Simulation summary

Calculations on Y2Pt3Si2 (space group Pbam, no. 55) with DFT-r2SCAN yield a nearest neighbours (Pt–Si) of 2.48 Å and a nearest neighbours (Y–Si) of 2.95 Å. Calculations on RbZnSbCl6 (space group P312, no. 149) with r²SCAN+rVV10 yield a nearest neighbours (Zn–Cl) of 2.47 Å, a nearest neighbours (Sb–Cl) of 2.66 Å and a nearest neighbours (Rb–Cl) of 3.23 Å. With DFT-r2SCAN, we obtain for V3CoRu2 (space group Cmmm, no. 65) a nearest neighbours (V–Co) of 2.52 Å and a nearest neighbours (V–Ru) of 2.56 Å. Calculations on CH4FrN3 (space group Pnma, no. 62) with r²SCAN+rVV10 yield a nearest neighbours (N–H) of 1.02 Å, a nearest neighbours (C–N) of 1.34 Å and a nearest neighbours (Fr–C) of 3.32 Å. With DFT-r2SCAN, we obtain for MnNi4Pt7 (space group P-1, no. 2) a nearest neighbours (Ni–Pt) of 2.61 Å, a nearest neighbours (Pt–Pt) of 2.63 Å and a nearest neighbours (Mn–Pt) of 2.67 Å. With r²SCAN+rVV10, we obtain for BaMgBi3 (space group Pbcm) a nearest neighbours (Mg–Bi) of 2.93 Å, a nearest neighbours (Bi–Bi) of 3.07 Å and a nearest neighbours (Ba–Bi) of 3.51 Å. Calculations on YTa3O9 (space group P1, no. 1) with DFT-r2SCAN yield a nearest neighbours (Ta–O) of 1.88 Å and a nearest neighbours (Y–O) of 2.29 Å. Calculations on Pr6Si4S17 (space group P-1, no. 2) with DFT-r2SCAN yield a nearest neighbours (Si–S) of 2.09 Å and a nearest neighbours (Pr–S) of 2.79 Å.